Au2LiSb (P4/mmm); GGA-PBEsol (remark: without LO-TO splitting); highest zone-center phonon frequency 362 cm-1
Y6FeO12 (R-3, no. 148); MACE-MPA-0 (machine-learned potential) (remark: without LO-TO splitting); highest zone-center phonon frequency 534 cm-1